Calculated properties

Q: What does r²SCAN give for Ti$_4$Mn$_4$Co$_4$Sn$_3$Ge in P$\bar{4}$3m, #215 (remark: doubtful: the gap is so narrow that the bands may be inverted)?
A: The direction-averaged hole mass m$_h$ (harmonic mean) is 0.416 m0.